{"formula": "TmCoGe2", "sg": "Cmcm", "xc": "r²SCAN", "remark": "4f levels left out", "computed energy band gap [eV]": 0.0}
{"formula": "Sr3Ca4Sn3N2", "sg": "Cmmm", "xc": "r²SCAN", "R at λ = 450 nm [%]": 38, "R at λ = 550 nm [%]": 40, "R at λ = 633 nm [%]": 36, "R at λ = 650 nm [%]": 38}
{"formula": "AgGaSn3", "sg": "C2/m", "xc": "r²SCAN", "width of the hyperbolic frequency range [eV]": 0.00, "absorptive part ε_2 of the interband dielectric function averaged from 800 to 2500 nm": 68}
{"formula": "ScO", "sg": "Pmmn", "xc": "r²SCAN", "ε_1 at 633 nm": -0.42, "imaginary permittivity ε″ at 633 nm": 5.2}